We ran ωB97X-D3(BJ) on gaseous GeMe2I2⁺ (doublet, rearranged, cation of: diiododimethylgermane) and found that its zero-point energy is 2.061 eV.
We ran rev-vdW-DF2 on solid Nb2Cl10 (molecular crystal, space group P21/c, 2 formula units per primitive cell) (remark: this method missed its lab check on differences between like compounds; melting and decomposition are ignored; this functional's sublimation energies depend on the pseudopotentials) and found that its log10 of the vapor pressure in Pa (0 °C) is -0.7, its log10 of the vapor pressure in Pa (25 °C) is 0.6, its log10 of the vapor pressure in Pa (50 °C) is 1.6, its log10 of the vapor pressure in Pa (100 °C) is 3.4 and its sublimation temperature at a vapor pressure of 1 Torr is 336 K.